DFT results

ScInAl2N4 (space group Cm); HSE06; average distance from Al to its 6 nearest neighbors 2.117 Å
ordered Ga0.25Sc0.25Al0.5N (space group Cm, no. 8); HSE06; average distance from Al to its 6 nearest neighbors 2.074 Å; average distance from Sc to its 6 nearest neighbors 2.163 Å
Al3ZnP2 (space group C2/m); PBEsol; average distance from Al to its 6 nearest neighbors 2.707 Å; average distance from Zn to its 6 nearest neighbors 2.625 Å